Computed values

Q: What does HSE06 on r2SCAN geometries give for an O atom (bonded to 1 In, 1 Ga and 1 Zn; 3.09 Å from the defect) at interstitial H (charge +1; as a hydroxyl; nearest metals Zn at 2.3 Å, In at 2.5 Å, In at 2.6 Å, Ga at 2.8 Å and Zn at 3.0 Å) in amorphous InGaZnO4 (remark: such values missed their lab check; a learned potential made the glass)?
A: The quadrupole coupling C_Q of ¹⁷O is 5.51 MHz.